Calculated properties

Calculations on substitutional Se on the O site in beta-Ga$_2$O$_3$ (off-site Se on a threefold O site with two octahedral Ga neighbors, q = +2) with HSE06 yield an interatomic distance between Se and the closest of the oxygen atoms neighboring it or its unrelaxed position of 1.83 angstrom, a Se–O bond-stretching force constant (closest O atom among the neighbours of Se and of its original site) of 16.8 eV/Å², an interatomic distance between Se and the closest of the gallium atoms neighboring it or its unrelaxed position of 2.35 angstrom, a Se–Ga bond-stretching force constant (closest Ga atom among the neighbours of Se and of its original site) of 9.1 eV/Å², a distance r(Se–Ga) to the 2nd nearest of the Ga atoms adjacent to Se or to its site before relaxation of 2.42 angstrom and a Se–Ga stretching force constant for the 2nd nearest Ga atom among the neighbors of Se and of its initial site of 6.9 eV/Å².

Calculations on substitutional Se on the O site in α-Al$_2$O$_3$ [R$\bar{3}$c] (charge state +4, Se relaxed off-center, resembling an interstitial–vacancy pair) with r2SCAN yield an interatomic distance between Se and the closest of the oxygen atoms neighboring it or its unrelaxed position of 1.75 angstrom, a Se–O bond-stretching force constant (closest O atom among the neighbours of Se and of its original site) of 22.4 eV/Å², a distance r(Se–O) to the 2nd nearest of the O atoms adjacent to Se or to its site before relaxation of 1.76 angstrom, a Se–O stretching force constant for the 2nd nearest O atom among the neighbors of Se and of its initial site of 21.2 eV/Å², an interatomic distance between Se and the closest of the aluminum atoms neighboring it or its unrelaxed position of 2.46 angstrom and a Se–Al bond-stretching force constant (closest Al atom among the neighbours of Se and of its original site) of 4.8 eV/Å².